Computed values

breaking of the Mo-O bond in a cluster model of MoO<sub>3</sub>, MoO<sub>2</sub>(OH)-OMoO<sub>2</sub>OH, on reaction with HBr in the aqueous phase, with 3 extra waters treated explicitly, 1 mol L⁻¹ preassembled etchant, metal first coordinates the incoming group by ωB97M-V/C-PCM//B3LYP-D4 (remark: this method missed its lab check; the vibrations don't confirm a saddle; includes the metal's uptake of water; the metal may hold too few waters; forms with a further bridge, which can be much lower, were left out) => Gibbs free energy of TS2 (Mo–O bond cleavage) relative to the separated reactants at 25 °C 41.0 kJ mol⁻¹
corundum (aluminum oxide), He interstitial (He<sub>i</sub>), lowest-energy state along the hop path by r2SCAN (remark: not checked against measurements) => V<sub>rel</sub> (q = 0) 3.0 Å3
otherwise Cl-covered Si(001)-2×1, reaction BCl3(g) → BCl2* + Cl* (dissociative adsorption) at the two atoms of one dimer (bare Si and bare Si), 2.36 nm² cell by RPBE//r²SCAN+rVV10 (remark: r2SCAN+rVV10 missed its lab check on barriers; a barrierless path may exist) => E<sub>act</sub> (adsorbed reactants → TS) 0.48 eV, transition state energy E<sub>TS</sub> referenced to the non-interacting reactants 0.67 eV, ΔE‡_rev 1.74 eV, overall energy barrier (largest rise from any state to a subsequent one) 0.67 eV
an O vacancy in amorphous In-Ga oxide (In:Ga = 2:1), mean over samples by HISS (remark: a learned potential made the glass; not checked against measurements; some of its traps are shallow in r2SCAN, and may ionise in a larger cell) => E<sub>C</sub> − ε(+2/0) with each charge state at its lowest-energy site -0.30 eV
bixbyite indium(III) oxide (space group Ia-3), N substitutional on O (N<sub>O</sub>), charge +3, spin 1, about C1 symmetry, nucleus: O with 4 In at 2.06 to 2.30 Å, 3.22 Å from the atom with the most spin by HSE06 => isotropic hyperfine interaction with the oxygen-17 nucleus -2.07 MHz, anisotropic ¹⁷O hyperfine coupling constant b (A∥ = a + 2b) -2.05 MHz, ¹⁷O C<sub>Q</sub> -1.67 MHz, electric field gradient asymmetry parameter 0.53, Voronoi spin population of the atom 0.022 electrons, spin-up minus spin-down s occupation in the atom's PAW sphere 0.001 electrons
bare Ru(0001), Ru atom (in C8H8O2Ru; bonded to 6 C, and to 2 Ru of the surface) of reacted tricarbonyl(1,3-cyclohexadiene)ruthenium (split into C8H8O2Ru (on Ru) and CO (on Ru)), coverage 0.99 per nm² by RPBE ΔSCF on r²SCAN+rVV10 geometries (remark: its lab check passed, but had no case like this; other products may be lower; less sure for a transition metal in a compound) => binding energy of the Ru 3d5/2 photoemission line (zero at the Fermi level, calibrated using one measured line) 280.11 eV, Ru 3d5/2 binding energy shift relative to the substrate peak 0.11 eV
freestanding (111)-oriented film of cubic ZrO<sub>2</sub> (P-43m, 5 cation layers thick), in-plane lattice relaxed, with areas as cut, bare, held to its symmetry by r²SCAN+rVV10 (remark: not checked against measurements; keeps its phase only while its symmetry is held; the k-mesh can miss a band edge) => bulk-referenced EA on the higher-vacuum-level side of the slab 3.15 eV, EA (bulk band edge, lower-vacuum-level surface) 3.04 eV
W (tungsten) (space group Im-3m), substrate-free layer, 3.01 nm thick, parallel to the (100) plane, 19 atomic layers thick, [011] transport direction, T = 300 K by PBEsol on rescaled r²SCAN geometries (remark: not checked against measurements) => G<sub>ball</sub>/W 27.8 G₀/nm, ballistic conductance per unit cross-sectional area 0.717 ×10¹⁵ S/m², ballistic conductance per area normalized to the bulk value 0.791, fraction of bulk conductivity at the same constant scattering time 0.439
InGaZnO<sub>4</sub> (IGZO) (space group P2/m), Ga–vacancy defect pair (Ga<sub>Zn</sub>–V<sub>O</sub>), ordered cation arrangement, O site bonded to 3 In and 1 Zn at 2.12 Å on average, net magnetization 0 μB (q = +3), 1 μB (q = +2) by HISS (remark: one charge is never the lowest (negative U); the pair isn't bound at some charges; such barriers missed their lab check, and real ones can be far lower) => classical thermal barrier for hole capture from the 1D configuration-coordinate model, starting charge state +2 0.98 eV
ScSi (scandium monosilicide) (space group Cmcm), (201) face, axes: 4.0 × 9.9 × 3.7 Å by RPBE//rev-vdW-DF2 (remark: not checked against measurements) => surface energy σ 1.45 J m-2
H<sub>2</sub>* on Co(0001) by rev-vdW-DF2 => change in zero-point vibrational energy (ZPVE) upon adsorption 0.08 eV, net adsorbate charge (Bader partitioning of the electron density) -0.07 e, Δφ on adsorption at 0.85 nm² per adsorbate -0.25 eV, maximum harmonic vibrational wavenumber of the adsorbate 2430 cm⁻¹
the reaction SiBr2Cl2* → SiBr2Cl* + Cl* on Si-terminated hexagonal MoSi2(10-11) by harmonic transition-state theory on rev-vdW-DF2 (remark: this method missed its lab check on barriers) => log10 of the forward rate constant in s⁻¹ at 200 °C 4.5, log10 of the forward rate constant in s⁻¹ at 300 °C 5.9, log10 of the forward rate constant in s⁻¹ at 400 °C 6.9, log10 of the reactive uptake coefficient per gas-surface collision at T = 300 °C -7.0
an extra Tl atom in organosilicate glass (SiCOH) with two methyl groups to three Si, charge +2, Fermi level at mid-gap, mean over cells' lowest sites by PBEsol on r²SCAN geometries (remark: not checked against measurements; the glass is a bond-switching model; charge or spin leaves the guest in some cells) => solution energy relative to bulk Tl 4.78 eV, formation energy with μ_Tl set to the energy of an isolated Tl atom 2.40 eV
the reaction SiH3I* → SiH2I* + H* on Si-terminated CoSi2(111) by harmonic transition-state theory on RPBE//rev-vdW-DF2 (remark: the saddle is mainly another motion than the bond's breaking; the reactant is unbound in this method, so this means little) => log10 of the forward rate constant in s⁻¹ at 200 °C 8.7, log10 of the forward rate constant in s⁻¹ at 300 °C 9.4, log10 of the forward rate constant in s⁻¹ at 400 °C 9.8
monoclinic hafnia, Co interstitial (Co<sub>i</sub>), charge +2, spin 1/2, about Ci symmetry, nucleus: Hf with 7 O at 2.02 to 2.27 Å, 3.29 Å from the atom with the most spin, mean of 2 alike by DD-PBE0 on HSE06 geometries => Voronoi spin population of the atom 0.000 electrons
antipolar orthorhombic (Pbca) Hf0.5Zr0.5O2 with Sc on 6.25% of the cation sites and compensating vacancies on 1.56% of the O sites, clamped to the polar phase's (001) plane at 0% biaxial strain, in its own lowest orientation, one quasi-random Hf15Zr15Sc2O63 cell by HSE06 on r²SCAN+rVV10 geometries (remark: not checked against measurements) => calculated bandgap energy (counting any defect levels) 5.12 eV
borosilicate glass with four B to 15 Si (modelled as Si30B8O72), reaction B-O + NH3 → B-NH2 + H-O of one molecule with one B-O bond, at one 1.37 Å bond picked for a low product, with the attacked B bonded to 3 O, and the leaving O to 2 B at an angle of 130° to the bond by r²SCAN+rVV10 (remark: the glass is a bond-switching model) => ΔE<sub>ZPE</sub> (free gas + empty glass → pre-reactive complex) 0.15 eV, zero-point energy (ZPE) contribution to the transition state energy, referenced to the isolated molecule and the empty glass 0.03 eV, zero-point contribution to the energy of reaction (referenced to the isolated molecule and pristine glass) 0.11 eV
LaAuIn (space group P-62m), r²SCAN geometry by r²SCAN + Boltzmann transport with a constant mean free path (remark: this method missed its lab check; so anisotropic that a polycrystal's value can lie far from the mean) => apparent carrier conc. n<sub>Hall</sub> at 295 K (from magnitude of avg. R<sub>H</sub>) 0.866 ×10²² cm⁻³, Hall mobility per nm of mean free path at 295 K 2.61 cm² V⁻¹ s⁻¹
anatase TiO2 with 2 La for Ti and 1 O vacancy in 12 formula units, lowest arrangement found, stress-free, space group P1, the ideal anatase cell's axes a ≤ b, single domain at 0 K and fixed strain by r²SCAN+rVV10 with PBEsol's Born charges and ε∞ (remark: this method missed its lab check; the anatase cell is partly reconstructed) => dielectric constant along a between fields of ±1 MV/cm 30.0, a-axis polarisation induced by a field of 1 MV/cm in the less polarisable sense 2.56 μC cm⁻², W<sub>st</sub> (1 MV/cm, E ∥ a, stiffer sense) 1.28 J/cm³, induced dipole moment per unit volume along a at 1 MV/cm (softer bias polarity) 2.57 μC cm⁻², energy-storage density W at E = 1 MV/cm (E ∥ a, softer sense) 1.29 J/cm³
CH<sub>3</sub>N* → CH<sub>3</sub>* + N* on the Mo/N-terminated β-Mo<sub>2</sub>N(001) surface by optB88-vdW//rev-vdW-DF2 (remark: not checked against measurements) => reaction energy for separately adsorbed reactants and products -0.30 eV
Al<sub>3</sub>Sc (scandium trialuminide) (space group Pm-3m), substrate-free layer, 0.71 nm thick, parallel to the (111) plane, slab of 3 atomic layers, ordered Cl adlayer (3.5 atoms/nm²) on the top surface, 300 K, transport along [1-21] by RPBE on rescaled r²SCAN geometries (remark: not checked against measurements) => G<sub>ball</sub>/W (ΔE<sub>F</sub> = -0.2 eV) 3.12 G₀/nm, G<sub>ball</sub>/W (ΔE<sub>F</sub> = -0.1 eV) 2.49 G₀/nm, G<sub>ball</sub>/W (ΔE<sub>F</sub> = +0.1 eV) 3.42 G₀/nm, G<sub>ball</sub>/W (ΔE<sub>F</sub> = +0.2 eV) 3.51 G₀/nm
YCI (space group C2/m), r2SCAN structure, axes b < a < c by HSE06 + Boltzmann transport with a constant mean free path (remark: not checked against measurements; without dispersion, so weakly bound layers or chains may lie too far apart) => relative resistivity change in a transverse magnetic field (orbital effect, averaged over three axes, B times mean free path of 100 T nm) 1.9 %, relative resistivity change in a transverse magnetic field (orbital effect, averaged over three axes, B times mean free path of 1000 T nm) 67 %, three-axis-averaged longitudinal orbital magnetoresistance at Bλ = 100 T·nm 1.5 %, three-axis-averaged longitudinal orbital magnetoresistance at Bλ = 1000 T·nm 28 %
amorphous In-Ga-Zn-O (In:Ga:Zn = 2:2:1), O atom (bonded to 2 In, 1 Ga and 1 Zn; 3.96 Å from the defect) at interstitial H (charge +1; as a hydroxyl; nearest metals Ga at 2.3 Å, Zn at 2.6 Å, Ga at 2.9 Å, In at 3.1 Å and Ga at 3.2 Å) by HSE06 on r²SCAN geometries (remark: such values missed their lab check; a learned potential made the glass; includes a lasting rearrangement of the glass) => NQCC C_Q for ¹⁷O 2.72 MHz
the gas-phase reaction WBr6 + H2 → WHBr5 + HBr by CCSD(T)//ωB97M-V (remark: not checked against measurements) => enthalpy of activation at 298 K (one step, relative to separated reactants) 88.8 kJ mol⁻¹
non-crystalline Si<sub>3</sub>N<sub>4</sub> with 4.3 surface NH<sub>2</sub> and 4.3 surface NH per square nanometer, reaction N-H* + SiH3Cl → N-SiH3* + HCl, A = 1.16 nm², P = 10 Pa by transition-state theory on rev-vdW-DF2//r²SCAN+rVV10 (remark: this method missed its lab check on sticking probabilities; its edge-sharing tetrahedra may be unusually reactive; one patch of a glass that a learned potential made; the slab has a lower form) => Arrhenius activation energy at 250 °C, relative to the adsorbed state 0.64 eV, log10(k/s⁻¹) from the adsorbed state at 250 °C 6.7, log10 of the reactive sticking probability at 250 °C -3.9
amorphous Ga<sub>2</sub>O<sub>3</sub>, Ga atom (neighbours O at 1.85, 1.95, 1.97 and 2.01 Å; nearest metal Ga at 2.88 Å; 1.67 Å from the defect) with the most spin in its sphere at an O vacancy (charge +1; the missing O was bonded to 3 Ga; nearest metals Ga at 1.7 Å, Ga at 1.9 Å, Ga at 2.5 Å, Ga at 3.0 Å and Ga at 3.5 Å) by HSE06 on r²SCAN geometries (remark: not checked against measurements; a learned potential made the glass; this method's Ga and In couplings were 30 to 70% too small in two measured radicals; the isotropic part lacks core polarization; this form is never the stable one in HSE06) => A<sub>iso</sub>(⁶⁹Ga) 1384 MHz, ⁶⁹Ga principal hyperfine coupling (smallest in magnitude) 1328 MHz, intermediate-magnitude principal value of the ⁶⁹Ga hyperfine tensor 1329 MHz, ⁶⁹Ga hyperfine tensor eigenvalue of greatest magnitude 1494 MHz
interstitial B at the (114)[1-10] symmetric tilt grain boundary in C11b WSi2, most stable interstitial site, one solute atom per 0.82 nm² by r2SCAN (remark: not checked against measurements) => segregation energy relative to an interstitial site in bulk WSi<sub>2</sub> (negative = favourable) -2.25 eV
gas-phase dissociation Hhfac⁻ → CF3C(OH)CHCO + CF3⁻, parent molecule: hexafluoroacetylacetone (enol) by ωB97M-V//ωB97X-D3(BJ) (remark: not checked against measurements) => D(0 K) 3.63 eV
orthorhombic antipolar ZrO<sub>2</sub> (space group No. 61, Pbca) containing scandium on 6.25% of its cation sites and charge-balancing oxygen vacancies on 1.56% of its O sites, coherent with the (001) plane of the polar phase at +3% biaxial strain, in its own most stable orientation, one SQS supercell (Zr<sub>30</sub>Sc<sub>2</sub>O<sub>63</sub>) by LDA (remark: not checked against measurements) => energy above the polar Pca2_1 film -28.4 meV per formula unit
As-doped SnO<sub>2</sub> (P42/mnm, 4.17% of Sn sites substituted, 1.1×10²¹ cm⁻³), regularly spaced neutral dopants, constrained to the pristine r2SCAN cell, no SO coupling by r2SCAN (remark: not checked against measurements) => doping-induced shift of the lowest level of the split conduction band edge -0.329 eV, spectral weight (split conduction band edge, lowest level) 90 %, conduction band edge shift ΔE<sub>c</sub> on doping (second-lowest split level) 2.017 eV, spectral weight of the second-lowest CBM-derived level 8 %
BHN(C(CH<sub>3</sub>)(NCH<sub>3</sub>))(CH<sub>3</sub>)* → BN(C(CH<sub>3</sub>)(NCH<sub>3</sub>))(CH<sub>3</sub>)* + H* on the Cu(111) surface by RPBE//rev-vdW-DF2 => activation energy from the adsorbed reactant 0.28 eV
Mo(110)-(2×1) with 0.5 ML of O in threefold hollow sites, Ti atom (in C6H18N3Ti; bonded to 3 N, and to 2 O of the surface) of the adsorbed product of the step Ti(NMe2)4 → Ti(NMe2)3* + NMe2*, coverage 0.89 × 10¹⁴ cm⁻² by PBEsol ΔSCF on r²SCAN+rVV10 geometries (remark: its lab check passed, but had no case like this; its calibration, in a metal, may not carry over; the product may have lower forms; less sure for a transition metal in a compound) => binding energy of the Ti 2p3/2 photoemission line (zero at the Fermi level, calibrated using one measured line) 455.18 eV